Calculated properties

We ran r²SCAN+rVV10 on one HCl molecule in GeSe2 (amorphous) (saddle point at a single cell's diffusion bottleneck, whose center is 2.19 Å from the closest atom of the guest-free glass, closest contact d(H–Se) = 2.04 Å) (remark: a learned potential made the glass) and found that its harmonic wavenumber of the guest with the glass held still (highest mode) is 2170 cm-1, its harmonic wavenumber of the guest with the glass held still (2nd highest mode) is 500 cm-1, its harmonic wavenumber of the guest with the glass held still (3rd highest mode) is 440 cm-1, its harmonic wavenumber of the guest with the glass held still (4th highest mode) is 190 cm-1 and its harmonic wavenumber of the guest with the glass held still (5th highest mode) is 80 cm-1.
When one N2 molecule in borosilicate glass with four B to 15 Si (modelled as Si30B8O72) (at one cell's bottleneck, in a ring of 8 Si, 2 B and 10 O atoms, centred 1.86 Å from the nearest atom of the undisturbed glass, closest contact N to O 2.54 Å, at the transition state) is calculated with r²SCAN+rVV10 (remark: the glass is a bond-switching model), the harmonic wavenumber of the guest with the glass held still (highest mode) is 2490 cm-1, the harmonic wavenumber of the guest with the glass held still (2nd highest mode) is 310 cm-1, the harmonic wavenumber of the guest with the glass held still (3rd highest mode) is 250 cm-1, the harmonic wavenumber of the guest with the glass held still (4th highest mode) is 160 cm-1 and the harmonic wavenumber of the guest with the glass held still (5th highest mode) is 90 cm-1.
We ran r²SCAN+rVV10 on one triplet O2 molecule in amorphous Al3O3N (at one cell's bottleneck, in a ring of 5 Al and 5 O atoms, centred 1.22 Å from the nearest atom of the undisturbed glass, closest contact O to O 1.98 Å, at the transition state) (remark: a learned potential made the glass; bonds of the glass change; the search can miss sites where the gas takes an electron or reacts; for the intact gas, which may also react with the glass; the gas is partly an ion, which semilocal DFT favours; some of the gas's spin passes to the glass; a lower path may be missing) and found that its harmonic wavenumber of the guest with the glass held still (highest mode) is 1120 cm-1, its harmonic wavenumber of the guest with the glass held still (2nd highest mode) is 510 cm-1, its harmonic wavenumber of the guest with the glass held still (3rd highest mode) is 370 cm-1, its harmonic wavenumber of the guest with the glass held still (4th highest mode) is 300 cm-1 and its harmonic wavenumber of the guest with the glass held still (5th highest mode) is 270 cm-1.
When one H2 molecule in WO3 (amorphous) (saddle point at a single cell's diffusion bottleneck, whose center is 3.17 Å from the closest atom of the guest-free glass, closest contact d(H–O) = 3.09 Å) is calculated with r²SCAN+rVV10 (remark: a learned potential made the glass; its cells are open ones, with large voids; a lower path may be missing; the top is approximate, as no saddle converged), the harmonic wavenumber of the guest with the glass held still (highest mode) is 4390 cm-1 and the harmonic wavenumber of the guest with the glass held still (2nd highest mode) is 120 cm-1.
We ran r²SCAN+rVV10 on one He atom in amorphous As2Se3 (at one cell's lowest site, centred 3.1 Å from the nearest atom of the undisturbed glass, closest contact He to As 3.20 Å, at rest) (remark: a learned potential made the glass) and found that its harmonic wavenumber of the guest with the glass held still (highest mode) is 180 cm-1, its harmonic wavenumber of the guest with the glass held still (2nd highest mode) is 100 cm-1 and its harmonic wavenumber of the guest with the glass held still (3rd highest mode) is 70 cm-1.
When one triplet O2 molecule in amorphous La2Si2O7 (at one cell's lowest site, centred 2.32 Å from the nearest atom of the undisturbed glass, closest contact O to O 2.76 Å, at rest) is calculated with r²SCAN+rVV10 (remark: a learned potential made the glass; bonds of the glass change; the search can miss sites where the gas takes an electron or reacts), the harmonic wavenumber of the guest with the glass held still (highest mode) is 1560 cm-1, the harmonic wavenumber of the guest with the glass held still (2nd highest mode) is 180 cm-1, the harmonic wavenumber of the guest with the glass held still (3rd highest mode) is 170 cm-1, the harmonic wavenumber of the guest with the glass held still (4th highest mode) is 140 cm-1, the harmonic wavenumber of the guest with the glass held still (5th highest mode) is 110 cm-1 and the harmonic wavenumber of the guest with the glass held still (6th highest mode) is 70 cm-1.